First-principles data

Formula	Space group	Case	Theory	Remark	non-radiative hole-capture barrier by Marcus theory, starting from charge state -2 [eV]
monoclinic HfO2	P21/c	interstitial B, net spin 0 μB at charge -1 and 1 μB at charge -2	r²SCAN	one charge is never the lowest (negative U); the host also self-traps holes; from an extrapolated curve; such barriers missed their lab check, and real ones can be far lower	1.45